Computed values

DD-PBE0 on HSE06 geometries run on A-lanthanum oxide, antimony incorporated on the lanthanum sublattice, charge -1, spin 1/2, about Cs symmetry (remark: this charge is never the stable one) finished: integrated spin density summed over all La sites = 0.11 electrons, integrated spin density summed over all O sites = 0.42 electrons, integrated spin density summed over all Sb sites = 0.47 electrons
DD-PBE0 on HSE06 geometries run on baddeleyite (zirconia), lanthanum incorporated on the zirconium sublattice next to nitrogen incorporated on the oxygen sublattice, charge +3, spin 1/2, on the O site with 3 Zr at a mean 2.09 Å, about C1 symmetry finished: integrated spin density summed over all La sites = 0.00 electrons, integrated spin density summed over all N sites = 0.65 electrons, integrated spin density summed over all O sites = 0.33 electrons, integrated spin density summed over all Zr sites = 0.02 electrons